Simulation summary

a C vacancy near the interface of SiO2 on 4H-SiC(1-100), 0.2 Å into the 4H-SiC from interface 2, at a site bonded to 1 O + 3 Si / HSE06 hybrid DFT (remark: one site in one model; the defect moves or rebonds away from this site; this method missed its lab check) / a$_{iso}$ (29Si, atom with the most spin, q = -1): -76.9 MHz
V_C near the Al$_{2}$O$_{3}$/4H-SiC(0001) interface, 1.4 Å into the 4H-SiC from interface 1, the Si face, (0001), of 4H-SiC against Al2O3, at a site bonded to 4 Si / HSE06 hybrid DFT (remark: one site in one model; the defect moves or rebonds away from this site; this method missed its lab check) / a$_{iso}$ (29Si, atom with the most spin, q = +1): -105.9 MHz
oxygen vacancy with 2 incorporated hydrogen atoms near the interface of monoclinic HfO$_{2}$(001) on amorphous SiO$_{2}$, 0.2 Å into the monoclinic HfO2 from interface 1 / HSE06 hybrid DFT (remark: one site in one model; the passivant doesn't stay bonded at the defect; this method missed its lab check) / a$_{iso}$ (29Si, atom with the most spin, q = +3): -994.0 MHz
S on Si's site near the interface of pseudomorphic Si0.75Ge0.25 on Si(001), 2.1 Å into the Si from interface 1, at a site bonded to 4 Si / HSE06 hybrid DFT (remark: one site in one model; this method missed its lab check) / a$_{iso}$ (29Si, atom with the most spin, q = +1): -184.4 MHz
SiO2 on Si0.5Ge0.5(001) strained to Si, Si dangling bond (backed by two Si and one Ge, a centre of the Pb family) with added F near the interface, 0.9 Å into the Si0.5Ge0.5 from interface 1 / HSE06 hybrid DFT (remark: one site in one model; the passivant doesn't stay bonded at the defect; the defect moves or rebonds away from this site; its rebonding leaves an atom further out short of a bond; this method missed its lab check) / a$_{iso}$ (29Si, atom with the most spin, q = -1): -302.0 MHz
an O vacancy with added S near the interface of HfO2 on Si(001), 0.3 Å into the amorphous HfO2 from interface 1, the upper (001) face of Si against HfO2 / HSE06 hybrid DFT (remark: one site in one model; this method missed its lab check) / a$_{iso}$ (29Si, atom with the most spin, q = +1): -304.3 MHz